formula & symmetry & functional & result \\
\hline
ScNiPt6 & P4/mmm & r2SCAN meta-GGA & net magnetization 0.0 μB/atom \\
Sr2As & I4/mmm & r2SCAN+rVV10 & elastic stiffness C11 65.2 GPa; elastic stiffness C12 10.7 GPa; elastic stiffness C13 17.8 GPa; elastic stiffness C33 100 GPa; elastic stiffness C44 21.1 GPa; elastic stiffness C66 27.9 GPa \\
HfTi3Cu2 & P4mm & r2SCAN meta-GGA & position of the reflectivity dip 700 nm; reflectance at the dip minimum 57 % \\
Cs2TlInCl6 & Fm-3m & HSE06 hybrid DFT & theoretical lowest direct bandgap 3.96 eV; theoretical fundamental gap including spin–orbit effects 3.15 eV; theoretical direct band gap with SOC 3.88 eV \\
Na3Ac2PuSe6 & C2/m & r2SCAN+rVV10 & enthalpy of formation -1.9 eV per atom \\
Cu6GaGe & Pmm2 & r2SCAN meta-GGA & elastic stiffness C44 50.5 GPa; elastic stiffness C55 52.8 GPa; elastic stiffness C66 56.0 GPa \\
LaAgAl3 & I4mm & r2SCAN meta-GGA & interband imaginary permittivity ε″ at 3 eV 15; interband imaginary permittivity ε″ at 5 eV 7.2 \\
HfCrAl5 & P4/mmm & r2SCAN meta-GGA & Hf 5d orbital occupancy per atom 3.5; occupied Hf 5d band centre relative to EF -2.82 eV; Cr 3d orbital occupancy per atom 5.4; occupied Cr 3d band centre relative to EF -2.12 eV; Al 3p orbital occupancy per atom 2.1; occupied Al 3p band centre relative to EF -3.70 eV \\